Calculated properties

* cubic Y2O3, Al-N pair (AlY–NO), charge state +3, at the Y site coordinated by 6 O at 2.25–2.33 Å: r2SCAN (remark: such values missed their lab check, which had only other elements) initial-state Y 3d binding-energy shift from the perfect crystal (one atom 4.4 Å from the defect's centre) 0.81 eV